Calculated properties

formula, system, functional, remark, result
amorphous HfO2 with 6.7 OH per nm², "reaction C3H4F3S* + H* → CF3C2H4SH at a full inhibitor layer of CF3C2H4SH (bound by CF3C2H4SH + OH* → C3H4SF3* + H2O; 3.3 per nm²), 1.19 nm² cell", transition-state theory on optB88-vdW//r2SCAN+rVV10, r2SCAN+rVV10 missed its lab check on layers' densities and losses; one patch of a glass that a learned potential made, "−k_B d ln k_des/d(1/T) of the gaseous product at 250 °C 1.42 eV; 250 °C desorption rate constant of the gaseous product, as log10(k/s⁻¹) 4.7"
amorphous SiO2 with 4.1 OH per nm², "reaction C7H5O2* + H* → PhCOOH at a full inhibitor layer of benzoic acid (bound by PhCOOH + OH* → C7H5O2* + H2O; 3.4 per nm²), 1.45 nm² cell", transition-state theory on r2SCAN+rVV10, this method missed its lab check on layers' densities and losses; one patch of a glass that a learned potential made; the slab has a lower form; with estimated vibrations, "−k_B d ln k_des/d(1/T) of the gaseous product at 250 °C 0.82 eV; log10 of the prefactor of desorption of the gaseous product in s⁻¹ at 250 °C 17.3; 250 °C desorption rate constant of the gaseous product, as log10(k/s⁻¹) 9.4"
2×1 reconstruction of Si(100) with one OH and one H coadsorbed on each dimer and OH at the same end of every dimer in a row, "reaction O-H* + Hf(MeCp)2Me(OMe) → O-Hf(MeCp)2Me* + MeOH (Hf(MeCp)2Me(OMe) = methoxo(methyl)bis(methylcyclopentadienyl)hafnium), at a gas pressure of 10 Pa, in a 1.18 nm² simulation cell", transition-state theory on r2SCAN+rVV10, not checked against measurements, "−k_B d ln k_des/d(1/T) of the gaseous product at 250 °C 0.62 eV; log10 of the prefactor of desorption of the gaseous product in s⁻¹ at 250 °C 17.2; 250 °C desorption rate constant of the gaseous product, as log10(k/s⁻¹) 11.2"
clean (111) surface of copper, "reaction [C6H5O]* + HfCl4 → Cl* + [C6H5O]HfCl3 at a full inhibitor layer of phenol (bound by phenol → C6H5O* + ½ H2; 4.7 per nm²), at a gas pressure of 10 Pa, in a 1.48 nm² simulation cell", transition-state theory on optB88-vdW//r2SCAN+rVV10, not checked against measurements; with estimated vibrations, "−k_B d ln k_des/d(1/T) of the gaseous product at 250 °C 0.86 eV; 250 °C desorption rate constant of the gaseous product, as log10(k/s⁻¹) 10.1"
clean (0001) surface of ruthenium, "reaction C6H9* + H2 → BuCCH + H* at a full inhibitor layer of 1-hexyne (bound by BuCCH → C6H9* + ½ H2; 6.3 per nm²), at a gas pressure of 10 Pa, in a 1.57 nm² simulation cell", transition-state theory on rev-vdW-DF2//r2SCAN+rVV10, r2SCAN+rVV10 missed its lab check on layers' densities and losses, "−k_B d ln k_des/d(1/T) of the gaseous product at 250 °C 1.50 eV; 250 °C desorption rate constant of the gaseous product, as log10(k/s⁻¹) 6.5"
bare (100) face of TiN, "reaction [CH3O]* + Ru(PhEt)(Et-chd) → [CH3O]Ru(PhEt)* + Et-chd (Ru(PhEt)(Et-chd) = (1-ethyl-1,4-cyclohexadiene)(ethylbenzene)ruthenium) at a full inhibitor layer of trimethoxy(propyl)silane (bound by Si(nPr)(OMe)3 → SiC5H13O2* + CH3O*; 1.7 per nm²), at a gas pressure of 10 Pa, in a 1.78 nm² simulation cell", transition-state theory on r2SCAN+rVV10, not checked against measurements; a spectator ligand has slipped on or left its metal; the separated products may be too high; with estimated vibrations, "−k_B d ln k_des/d(1/T) of the gaseous product at 250 °C 0.70 eV; log10 of the prefactor of desorption of the gaseous product in s⁻¹ at 250 °C 18.7; 250 °C desorption rate constant of the gaseous product, as log10(k/s⁻¹) 11.9"
"amorphous MoO₃ slab with a surface OH density of 4.1 per nm², modeling the native oxide on molybdenum", "reaction [C4H9O3P]H* + Hf(NMe2)4 → [C4H9O3P]Hf(NMe2)3* + HNMe2 (Hf(NMe2)4 = tetrakis(dimethylamido)hafnium) at a full inhibitor layer of butylphosphonic acid (bound by BuPO3H2 + OH* → PC4H10O3* + H2O; 3.4 per nm²), at a gas pressure of 10 Pa, in a 1.46 nm² simulation cell", transition-state theory on r2SCAN+rVV10, "not checked against measurements; a chelated product may be lower; an upper limit; may be too low, as electrons probably enter the slab's coarsely sampled conduction band; one patch of a glass that a learned potential made; with estimated vibrations", "−k_B d ln k_des/d(1/T) of the gaseous product at 250 °C 0.81 eV; log10 of the prefactor of desorption of the gaseous product in s⁻¹ at 250 °C 15.0; 250 °C desorption rate constant of the gaseous product, as log10(k/s⁻¹) 7.1"
wurtzite CoO(0001) with 5.7 bridging OH per nm² (a model of cobalt's native oxide), "reaction [C6H6N]* + MoO2Cl2 → Cl* + [C6H6N]MoO2Cl at a full inhibitor layer of aniline (bound by aniline + OH* → C6H6N* + H2O; 3.6 per nm²), less one molecule per cell,, 1.40 nm² cell, gas at 10 Pa", transition-state theory on rev-vdW-DF2//r2SCAN+rVV10, not checked against measurements; other bonds change too; this method nearly closes the oxide's gap; with estimated vibrations, "−k_B d ln k_des/d(1/T) of the gaseous product at 400 °C 1.43 eV; 400 °C desorption rate constant of the gaseous product, as log10(k/s⁻¹) 8.0"
a-Si₃N₄ with 4.3 F/nm² and 4.3 NH/nm², "reaction N-H* + Hf(OtBu)4 → N-Hf(OtBu)3* + tBuOH (Hf(OtBu)4 = tetrakis(tert-butoxo)hafnium), at a gas pressure of 10 Pa, in a 1.16 nm² simulation cell", transition-state theory on ωB97M-V//r2SCAN+rVV10, not checked against measurements; its edge-sharing tetrahedra may be unusually reactive; one patch of a glass that a learned potential made; the slab has a lower form, "−k_B d ln k_des/d(1/T) of the gaseous product at 250 °C 0.80 eV; 250 °C desorption rate constant of the gaseous product, as log10(k/s⁻¹) 10.2"
amorphous Al2O3 with 7.2 OH per nm², "reaction O-H* + Ru(acac)2(CO)2 → O-Ru(acac)(CO)2* + Hacac (Ru(acac)2(CO)2 = bis(acetylacetonato)dicarbonylruthenium), 2.22 nm² cell, gas at 10 Pa", transition-state theory on rev-vdW-DF2//r2SCAN+rVV10, not checked against measurements; one patch of a glass that a learned potential made; the slab has a lower form, "−k_B d ln k_des/d(1/T) of the gaseous product at 250 °C 1.31 eV; 250 °C desorption rate constant of the gaseous product, as log10(k/s⁻¹) 6.3"